| Compound | Symmetry | Functional | E_form [eV per atom] |
|---|---|---|---|
| Mg3Ni2Ga | Fd-3m, #227 | r2SCAN | -0.30 |